First-principles data

Compound; Symmetry; Functional; Remark; Result
ScMo2N3; Cmcm; r2SCAN; -; cell volume per atom 10 Å^3/atom
Au2SbO3; Pmmm, No. 47; r2SCAN+rVV10; -; cell volume per atom 15 Å^3/atom
TaPtTe3; P21/m, No. 11; r2SCAN+rVV10; -; formation energy -0.4 eV atom⁻¹
CoWO4(CO2); C2/m, No. 12; r2SCAN+U+rVV10; the magnetic order is undecided; total magnetic moment per atom 0.3 Bohr magnetons per atom
LuYCo2C2; P-4m2, No. 115; r2SCAN; -; total magnetic moment per atom 0.0 Bohr magnetons per atom
Cs2SiSb2; Ibam; r2SCAN; -; "rigidity modulus 6 GPa; Young's modulus 15 GPa"
CoAlB; Pmmm, No. 47; r2SCAN; -; "crystallographic density Dx 5.58 g/cm3; energy relative to the most stable decomposition products 92 meV/atom; cohesive energy per atom 5.10 eV atom⁻¹; total density of states (TDOS) at EF 0.25 per eV per atom"
Bi2Pd2O2Te; I4mm; r2SCAN+rVV10; -; cell volume per atom 19 Å^3/atom